compound & space group & case & method & remark & result \\
\hline
Mo2SSe2Te & C2/m & - & MGGAC & - & hole mass (harmonic mean over directions) 1.230 m_e \\
Rh$_{2}$Ir$_{3}$ (110) surface & I4/mmm & film thickness 3.8 Å & DFT (r2SCAN) & - & surface energy 3.0 J/m2 \\
SnMn$_{2}$MgO$_{6}$ & R3 & nitrogen-on-oxygen substitution (N$_{O}$) (site 1 of 2), substitution level 1/24 & hybrid DFT (HSE06) & doubtful & calculated widest gap near the Fermi level 0.600 eV \\
TaMoN & Cm & (010) surface, 4.4 Å film & DFT-PBEsol & - & calculated band gap 0.0 eV \\
InGa6Sb7 & P1 & neutral In-on-Ga antisite (site 1 of 6), 28-atom cell & r²SCANh & - & calculated widest gap near the Fermi level 0.842 eV; calculated gap between filled and empty levels 0.842 eV \\
WNb$_{2}$Zr$_{2}$C$_{5}$ & Cm & - & DFT-PBEsol & - & density of states within about 0.4 eV of the Fermi level 0.310 states/eV per atom \\
Ru2CoAl3 & P-3m1 & Ag substituting for Ru, 1 in 12 & hybrid DFT (HSE06) & - & density of states within about 0.4 eV of the Fermi level 0.239 states/eV per atom \\
GeSiO4 & I41md & neutral Si-on-Ge antisite, 48-atom cell, from the pure elements & r²SCAN+rVV10 & - & formation energy -3.1 eV \\
Zr3Ti3NbN7 & Cm & C substituting for N (site 1 of 7), 1 in 21 & DFT (r2SCAN) & - & density of states within about 0.4 eV of the Fermi level 0.379 states/eV per atom \\
MgHf2Zr & P4mm & In substituting for Mg, 1 in 9 & r²SCAN+SOC & doubtful: it includes the strain energy of another functional's geometry & substitution energy -1.1 eV \\
Ni$_{4}$ZrP$_{2}$ & P4$_{2}$/mnm & neutral nickel vacancy (V$_{Ni}$), 28-atom supercell & HSEsol & - & density of states within about 0.4 eV of the Fermi level 0.495 states/eV per atom \\
SnAg$_{2}$Sc$_{2}$S$_{6}$ & C2/m & - & hybrid DFT (HSE06) & - & calculated smallest direct gap 1.764 eV; hole mass (harmonic mean over directions) 0.674 m_e \\
FeO₃Tl & R3̄ & - & hybrid DFT (HSE06) & not the ground state; doubtful: it includes the strain energy of another functional's geometry & formation energy -0.8 eV/atom \\
Pt$_{4}$Ir$_{3}$CoSi$_{4}$ & I$\bar{4}$2m & - & DFT-PBEsol & - & density of states within about 0.4 eV of the Fermi level 0.591 states/eV per atom; energy of mixing from CoPtSi and IrPtSi in the P4/nmm structure 4.177 meV/atom \\
Sn$_{2}$Al$_{2}$Ba & I4/mmm & neutral barium vacancy (V$_{Ba}$), 25-site supercell, all Δμ = 0 relative to the elemental phases & DFT (LDA) & doubtful: it includes the strain energy of another functional's geometry & formation energy 3.1 eV \\
Ga$_{4}$In$_{2}$Te$_{3}$Se$_{3}$ & Cm & freestanding sheet, 1-layer & rev-vdW-DF2 & doubtful & ionization energy 5.6 eV \\
IrBa$_{2}$O$_{4}$ & I4/mmm & cadmium-on-iridium substitution (Cd$_{Ir}$), substitution level 1/5 & DFT (r2SCAN) & - & lattice constant a 4.063 Å; lattice constant c 13.36 Å; mean distance from the doped site to its 6 nearest neighbours 2.227 Å; change in volume per atom 2.659 % \\
Bi$_{2}$Sn$_{2}$Au$_{3}$ (110) surface & C2/m & film thickness 4.0 Å & BEEF-vdW & doubtful: it includes the strain energy of another functional's geometry & surface energy 0.4 J/m2 \\
GaAgMg$_{2}$Ba & I4mm & neutral gallium on the silver site (Ga$_{Ag}$), 25-atom supercell & MS-B86bl & - & density of states within about 0.4 eV of the Fermi level 0.623 states/eV per atom \\
Hf2PdAu3 & P4mm & (110) surface, 7.4 Å film & HISS & doubtful: it includes the strain energy of another functional's geometry & surface energy 1.6 J/m2 \\
LiNa$_{2}$PSe$_{4}$ & I$\bar{4}$ & - & PBEsol+D3(BJ) & - & mean electron effective mass 0.83 m_e \\
NbTi$_{2}$Mg & P4/mmm & - & PBEsol+DMFT & - & largest lasting moment of a d shell in the paramagnet 0.237 μB; largest instantaneous moment of a d shell 1.763 μB \\
Pb2SnSe3 & Cmmm & (010) surface, 9.1 Å film & DFT (r2SCAN) & - & electron affinity 3.7 eV \\
ordered Mg$_{0.125}$Zn$_{0.875}$S$_{0.875}$Te$_{0.125}$ & P1 & indium-on-zinc substitution (In$_{Zn}$) (site 3 of 7), substitution level 1/14 & hybrid DFT (HSE06) & - & calculated widest gap near the Fermi level 1.514 eV; calculated gap between filled and empty levels 0.000 eV \\